Simulation summary

At the r2SCAN+rVV10 level, K2 Te2 Zn1 in P42/mcm shows a D_calc of 3.84 g cm⁻³ and an E_coh of 2.70 eV/atom.